Calculated properties

a bilayer of α-In2Se3-type In2Te3 (fourfold side up) on α-In2Se3-type In2Te3 (fourfold side down) midway between AbBcA BaCcB and AbBcA CbAaC stacking, sites lettered from the bottom, anions in capitals | r²SCAN+rVV10 (remark: not checked against measurements; a layer's own planes slip at some shifts, so it may keep its form only by symmetry) | E − E(AbBcA BaCcB) 27.25 meV per unit cell | van der Waals gap (distance between facing atomic planes) 3.399 Å